Within DFT-PBEsol, a single Ag adatom at a close-packed step of Ta(110) is found to have a distance to the nearest Ta atom at the step's foot of 2.69 Å, a Bader partial charge at the base of the step of -0.52 e and an absolute Hirshfeld spin moment at the foot of the step of 0.00 μB.